crystal & symmetry & system & theory & remark & result \\
\hline
BaPb$_2$SrO$_4$ & Cmmm, #65 & - & DFT-PBEsol & doubtful & m$_h$* (harmonic average over directions) 0.120 m₀ \\
BeZnTe2 & Pmn21 & - & r²SCAN+D3(BJ)-ATM & - & m$_h$* (harmonic average over directions) 0.315 m₀ \\
ordered Na$_{0.75}$Li$_{0.25}$Cl & Imm2, #44 & - & OFR2 & doubtful: the cell isn't fully relaxed & m$_h$* (harmonic average over directions) 1.372 m₀ \\
defect chalcopyrite zinc aluminum telluride & - & - & DFT-PBEsol & - & m$_h$* (harmonic average over directions) 0.283 m₀; Voigt–Reuss–Hill shear modulus 20.92 GPa; Hill Young's modulus E$_H$ 52.20 GPa; single-crystal elastic constant C11 51.90 GPa; single-crystal elastic constant C12 24.18 GPa \\
SrRuCdH$_6$ & Cm, #8 & - & MVS & doubtful & m$_h$* (harmonic average over directions) 6.336 m₀ \\
Pt$_3$S$_4$O$_2$ & R3, #146 & - & r²SCAN+rVV10 & - & m$_h$* (harmonic average over directions) 0.979 m₀; formation energy referenced to the P$\bar{3}$m1 phases of PtO$_2$ and PtS$_2$ 62.55 meV per atom \\
ZrGe$_2$O$_6$ & P$\bar{3}$1m, #162 & - & OFR2 & - & m$_h$* (harmonic average over directions) 1.921 m₀ \\
Mg4ZnS5 & I4/m & - & r²SCAN+D3(BJ) & doubtful & m$_h$* (harmonic average over directions) 0.734 m₀ \\
Cs$_2$KRbAu$_4$Se$_4$ & Imm2, #44 & - & DFT-PBEsol & - & m$_h$* (harmonic average over directions) 0.769 m₀; highest Γ-point phonon frequency of the simulation cell 235.2 cm⁻¹; formation energy referenced to the Amm2 phases of CsRbAu$_2$Se$_2$ and CsKAu$_2$Se$_2$ 0.369 meV per atom \\
ordered Sn$_{0.5}$Si$_{0.5}$Se$_2$ & I$\bar{4}$, #82 & - & rev-vdW-DF2 & doubtful & m$_h$* (harmonic average over directions) 0.560 m₀ \\
Hg$_4$BeS$_4$Se & R3m, #160 & - & mBEEF & - & m$_h$* (harmonic average over directions) 0.142 m₀ \\
ordered Zn$_{0.5}$Cd$_{0.5}$At$_2$ & P222$_1$, #17 & (2,2) superlattice & DFT (r2SCAN) & - & m$_h$* (harmonic average over directions) 0.551 m₀ \\